DFT results

[DD-PBE0 on HSE06 geometries] anatase titanium(IV) oxide [I4₁/amd], Al at the Ti position (AlTi), charge +1, spin 1, about Cs symmetry, nucleus: O with 1 Al at 1.87 Å and 2 Ti at 1.88 to 2.04 Å, 2.65 Å from the atom with the most spin, mean of 2 alike (remark: a lower, rearranged state exists): ¹⁷O isotropic hyperfine coupling constant = -5.09 MHz, electron–nuclear dipolar coupling constant T for ¹⁷O (A∥ = A_iso + 2T) = -3.89 MHz, CQ(¹⁷O) = -1.51 MHz, Voronoi atomic spin population ρ = 0.054 electrons
[HSE06 hybrid DFT] rutile SnO2 [P42/mnm], N on O's site next to a vacancy of O, charge +2, spin 1/2, about C2v symmetry, nucleus: O with 3 Sn at 1.96 to 2.06 Å, 3.32 Å from the atom with the most spin, mean of 2 alike: ¹⁷O isotropic hyperfine coupling constant = 0.82 MHz, electron–nuclear dipolar coupling constant T for ¹⁷O (A∥ = A_iso + 2T) = 0.10 MHz, CQ(¹⁷O) = 6.43 MHz, EFG asymmetry (Vxx − Vyy)/Vzz = 0.13, Voronoi atomic spin population ρ = -0.002 electrons, atomic p spin population ρp (PAW sphere) = -0.001 electrons
[HSE06 hybrid DFT] InGaZnO4 [P2/m], Ga on Zn's site next to N on O's site, Ga and Zn ordered in rows, charge +1, spin 1/2, on the O site with 2 Ga and 2 Zn at a mean 2.03 Å, about Cs symmetry, nucleus: O with 2 Ga at 1.91 Å and 1 Zn at 2.02 Å, 2.88 Å from the atom with the most spin: ¹⁷O isotropic hyperfine coupling constant = -9.94 MHz, electron–nuclear dipolar coupling constant T for ¹⁷O (A∥ = A_iso + 2T) = -3.71 MHz, CQ(¹⁷O) = 4.23 MHz, EFG asymmetry (Vxx − Vyy)/Vzz = 0.50, Voronoi atomic spin population ρ = 0.019 electrons, Ns↑ − Ns↓ in the atom's PAW sphere = 0.001 electrons
[DD-PBE0 on HSE06 geometries] low quartz (silicon(IV) oxide), Cu-B pair (Cuᵢ–B_Si), charge +1, spin 1/2, about C1 symmetry, nucleus: O with 2 Si at 1.68 to 1.69 Å and 1 Cu at 1.93 Å, 1.93 Å from the atom with the most spin: ¹⁷O isotropic hyperfine coupling constant = -16.2 MHz, electron–nuclear dipolar coupling constant T for ¹⁷O (A∥ = A_iso + 2T) = -5.23 MHz, CQ(¹⁷O) = 5.15 MHz, Voronoi atomic spin population ρ = 0.023 electrons
[r²SCAN on HSE06 geometries] ZnO (zinc monoxide), Ru at the Zn position (RuZn), charge +3, spin 1/2, about Cs symmetry, nucleus: O with 1 Ru at 2.01 Å and 3 Zn at 2.06 to 2.08 Å, 2.01 Å from the atom with the most spin (remark: in a test radical the isotropic part was over 25% off the all-electron value): ¹⁷O isotropic hyperfine coupling constant = -8.55 MHz, electron–nuclear dipolar coupling constant T for ¹⁷O (A∥ = A_iso + 2T) = -9.84 MHz
[HSE06 hybrid DFT] monoclinic hafnium(IV) oxide, Ti at the Hf position (TiHf), charge +1, spin 1/2, about C1 symmetry, nucleus: O with 3 Hf at 2.03 to 2.15 Å, 2.73 Å from the atom with the most spin: ¹⁷O isotropic hyperfine coupling constant = -6.91 MHz, electron–nuclear dipolar coupling constant T for ¹⁷O (A∥ = A_iso + 2T) = -6.96 MHz, CQ(¹⁷O) = 0.82 MHz, EFG asymmetry (Vxx − Vyy)/Vzz = 0.57, Voronoi atomic spin population ρ = 0.039 electrons, Ns↑ − Ns↓ in the atom's PAW sphere = 0.001 electrons
[r²SCAN on HSE06 geometries] alpha-Al2O3 [R-3c], Cu on Al's site, charge +1, spin 1/2, about C1 symmetry, nucleus: O with 3 Al at 1.85 to 1.97 Å and 1 Cu at 1.94 Å, 1.94 Å from the atom with the most spin (remark: in a test radical the isotropic part was over 25% off the all-electron value): ¹⁷O isotropic hyperfine coupling constant = -49.2 MHz, electron–nuclear dipolar coupling constant T for ¹⁷O (A∥ = A_iso + 2T) = -26.4 MHz
[PBEsol on HSE06 geometries] β-gallium sesquioxide [C2/m], Mn at the Ga position (MnGa), charge +1, spin 3/2, on the Ga site with 6 O at a mean 2.00 Å, about Cs symmetry, nucleus: O with 3 Ga at 1.89 to 2.13 Å and 1 Mn at 1.92 Å, 1.92 Å from the atom with the most spin: ¹⁷O isotropic hyperfine coupling constant = 0.09 MHz, electron–nuclear dipolar coupling constant T for ¹⁷O (A∥ = A_iso + 2T) = 2.15 MHz, Voronoi atomic spin population ρ = -0.003 electrons